Computed values

tetragonal MgInAl (I4mm), Al_Mg⁰ center, simulation box of 27 atoms
functional: HISS
mean density of states in a window of roughly ±0.4 eV centred on EF: 0.393 states/eV per atom

Ca2MgAsSb (Cmc21)
functional: r²SCAN
volume per atom: 28.0 Å^3/atom